Calculated properties

crystal; system; theory; remark; result
m-HfO2(-111) fluorinated to 18.3 F per nm²; ligand transfer F* + SiFCl3 → Cl* + SiF2Cl2, which hands Cl to a top Hf atom (originally bonded to 5 F and 3 O), surface unit cell of 1.31 nm²; r2SCAN+rVV10; "not checked against measurements; the starting site has a lower form; the surface is metastable, as it has a lower form"; "adsorption energy of the unreacted molecule (negative = exothermic) -0.59 eV; reaction energy from the separated reactants to the adsorbed products, before desorption -0.15 eV; ΔE (separated reactants → separated products, most stable surface structure found) -0.13 eV"
stepped Si(001)-(2×1) with rebonded SB steps, H-terminated except at the reaction site; reaction PH2C(CH3)3(g) → PH2* + C(CH3)3* (dissociative adsorption) at two neighbouring rebonded atoms at a step's foot (bare Si and bare Si), surface cell area 4.73 nm²; rev-vdW-DF2//r2SCAN+rVV10; not checked against measurements; "precursor-state adsorption energy before reaction (negative = bound) -1.69 eV; reaction energy ΔE, separated reactants → product -2.81 eV"
(0001) surface of β-Si3N4 terminated by NH2 (6.0 nm⁻²) and NH (6.0 nm⁻²); "etch step (*N)SiF3 + H(g) → *N• + SiHF3(g) (H• breaking the last Si-N back bond, from the Si side; once the site has reacted with 2 HF), 1.50 nm² supercell"; RPBE//r2SCAN+rVV10; not checked against measurements; "adsorption energy of the pre-reaction complex (negative if exothermic) 0.06 eV; ΔE (separated reactants → separated products) -0.24 eV; reaction energy from separated reactants to adsorbed products -0.09 eV; desorption energy of the gas-phase product -0.15 eV"
silanol-terminated alpha-cristobalite SiO2 (101) surface, 4.9 OH nm⁻², all single silanols; etch step F2(g) → F (near the surface, with no covalent bond to it) + F (on the site's own Si), with none of the surface's bonds parted, where F isn't free, but shares its unpaired electron with O, 2.1 Å away (the first reaction of F2 near the Si-O back bond of (*O)3SiF), surface unit cell of 1.63 nm²; r2SCAN+rVV10; not checked against measurements; adsorption energy of the unreacted molecule (negative = exothermic) -0.23 eV
Si0.5Ge0.5(100)-(2×1) surface, each dimer atom capped by one H; etch step (*Ge)2(*SiH)GeH + I(g) → (*Ge)2(*SiH)Ge• + HI(g) (I• taking H), surface unit cell of 1.22 nm²; RPBE//r2SCAN+rVV10; "not checked against measurements; one random arrangement of the alloy; without the halogen atom's spin-orbit coupling"; adsorption energy of the unreacted molecule (negative = exothermic) -0.41 eV
bare germanium (001) wafer surface, 2×1 reconstructed; reaction GeH3C4H9(g) → GeH2C4H9* + H* (dissociative adsorption) at the two atoms of one dimer (bare Ge and bare Ge), surface cell area 2.56 nm²; rev-vdW-DF2//r2SCAN+rVV10; not checked against measurements; "precursor-state adsorption energy before reaction (negative = bound) -0.63 eV; reaction energy ΔE, separated reactants → product -1.58 eV"